D024 TiPt3 (P63/mmc), (0001) surface, 4.5 Å film
functional: optB86b-vdW
remark: doubtful: it includes the strain energy of another functional's geometry
surface energy σ: 2.1 J/m2